crystal, symmetry, case, functional, remark, energy of formation [eV], experimental value
Sc2BiO4Cl, P4/mmm, "neutral Cl vacancy, 32-atom cell, from the pure elements", GGA-PBEsol, -, 4.34, -
tetragonal Al5Sb4Bi, I-4m2, "Al_i^{×}, 50-atom simulation cell, with respect to the elemental phases", r2SCAN+D4, doubtful: it includes the strain energy of another functional's geometry, 2.30, -
NaCuSe, Cmme, "neutral Se vacancy, under +0.8% of biaxial strain in the (110) plane, 24-atom cell, from the pure elements", PET-MAD-S 1.6+D3(BJ) (machine-learned potential), -, 3.28, -
rutile-type SiO2, -, "V_Si^{×}, Si-rich limit, 24-atom supercell", GGA-PBE, -, 13.41, -
cubic ordered InAs0.75P0.25, P-43m, "O_i^{×}, 32-atom simulation cell, with respect to the elemental phases", SevenNet-0 (machine-learned potential), -, -1.23, -
orthorhombic ordered Cs0.75Rb0.25Cl, Cmmm, "Cl_i^{×}, 32-atom simulation cell, with respect to the elemental phases", PBE+rVV10L, doubtful: it includes the strain energy of another functional's geometry, 0.73, -
tetragonal Cs2PdHgI6, I4/mmm, "V_Hg^{×}, 40-atom simulation cell, with respect to the elemental phases", LDA, doubtful: it includes the strain energy of another functional's geometry, 1.50, -
Ga4Al3Sb7, Cm, "neutral Sb vacancy (site 4 of 7), 42-atom cell, from the pure elements", GGA-PBEsol, doubtful, 2.86, -
orthorhombic ordered Sn0.5Si0.5O2, Cmmm, "V_O^{×} (next to 1 Si and 2 Sn), 24-atom supercell at +2% (001) epitaxial strain ({001} in tetragonal indexing), pure-element chemical potentials", GGA-PBEsol, -, 3.60, -
MnB2, P6/mmm, "neutral Mn vacancy, 24-atom cell, B-rich", r2SCAN+rVV10, doubtful: it includes the strain energy of another functional's geometry, 0.49, -
VO2(R), -, "H_i^{×}, O-rich limit, 24-atom supercell", GGA-PBEsol, -, -0.33, -
trigonal Ge2InSbTe5, P3m1, "O_i^{×}, 36-atom simulation cell, with respect to the elemental phases", rVV10, -, -0.64, -
hexagonal ordered W0.5Mo0.5SeTe, P-6m2, "V_Te^{×}, 24-atom simulation cell, with respect to the elemental phases", vdW-DF-cx, doubtful: it includes the strain energy of another functional's geometry, 2.41, -
B2 TiOs, -, "V_Os^{×}, Os-rich limit, 32-atom supercell", TPSS, doubtful: it includes the strain energy of another functional's geometry, 2.83, -
orthorhombic CrO3, Ama2, "V_O^{×} (site 3 of 3), O-rich limit, 32-atom supercell", r2SCAN+rVV10, doubtful, 2.24, -
PtSeTe, P3m1, "neutral Pt-on-Se antisite, 27-atom cell, from the pure elements", GGA-PBEsol, -, 0.78, -
tetragonal ordered InAs0.5Sb0.5, P-4m2, "V_Sb^{×}, 32-atom simulation cell, with respect to the elemental phases", PET-OMat-S (machine-learned potential), -, 1.81, -
bcc Fe, Im-3m, "neutral Fe vacancy, 32-atom cell, from the pure elements", GGA-PBEsol, -, 2.51, "Fe (Im-3m): vacancy formation energy 154 kJ/mol, or 1.6 eV"
rhombohedral Tl3SbS3, R3m, "V_Sb^{×}, 28-atom simulation cell, with respect to the elemental phases", r²SCAN, -, 3.57, -
hexagonal KNi2In9, P6/mmm, "V_Ni^{×}, 24-atom simulation cell, with respect to the elemental phases", SevenNet-l3i5 (machine-learned potential), -, 0.63, -
Zr2InC MAX phase, -, "N_i^{×}, 32-atom simulation cell, with respect to the elemental phases", GGA-PBE, doubtful: it includes the strain energy of another functional's geometry, -0.10, -
hexagonal KZnAs, P6_3/mmc, "V_As^{×}, 24-atom simulation cell, with respect to the elemental phases", PBE+D3, doubtful: it includes the strain energy of another functional's geometry, 3.09, -
Na5ReO6, C2/m, "neutral Na vacancy (site 1 of 3), 36-atom cell, from the pure elements", GGA-PBE, -, 3.83, -
NiCo2S4, I41/amd, "neutral Ni-on-S antisite, 28-atom cell, from the pure elements", PET-OMat-S (machine-learned potential), -, 2.62, -
tetragonal ordered Ge0.75Sn0.25, P-4m2, "V_Ge^{×} (next to 4 Ge), Sn-rich limit, 32-atom supercell", GGA-PBE, -, 2.25, -
NiSbTe4, P2/m, "neutral H interstitial, 24-atom cell, from the pure elements", PET-OMat-S (machine-learned potential), -, 0.58, -
rhombohedral MgPtO2, R-3m, "V_Pt^{×}, 28-atom simulation cell, with respect to the elemental phases", PET-OMat-S (machine-learned potential), -, 3.49, -
CaCu5, P6/mmm, "neutral Ca vacancy, 36-atom cell, Ca-rich", LDA, doubtful: it includes the strain energy of another functional's geometry, 3.74, -
rhombohedral Y2Sc2InN5, R3m, "Sc_Y^{×} (site 2 of 2), 30-atom simulation cell, with respect to the elemental phases", MACE-MPA-0 (machine-learned potential), -, -0.38, -
orthorhombic ordered Ta0.75Nb0.25C, Cmmm, "V_Ta^{×} (site 1 of 2), 32-atom simulation cell, with respect to the elemental phases", GGA-PBEsol, -, 4.61, -
trigonal ordered ZrS1.5Te0.5, P3m1, "V_Zr^{×} (3-fold site), 24-atom simulation cell, with respect to the elemental phases", optB88-vdW, doubtful: it includes the strain energy of another functional's geometry, 4.68, -
monoclinic Hf2Ta3C5, C2/m, "V_C^{×} (next to 3 Hf and 3 Ta), 30-atom simulation cell, with respect to the elemental phases", PET-OMat-S (machine-learned potential), -, 0.88, -